DFT results

* WCl3 + Br⁺ + 2e⁻ channel in the electron ionization of gas-phase WCl3Br: PBE0-D3(BJ)//ωB97X-D3(BJ) (remark: not checked against measurements) thermochemical threshold energy at 0 K 15.00 eV
* the gas-phase ion-pair formation e⁻ + GaClBr → GaCl⁺ + Br⁻ + e⁻: CCSD(T)//ωB97X-D3(BJ) (remark: not checked against measurements) thermochemical threshold energy at 0 K 8.09 eV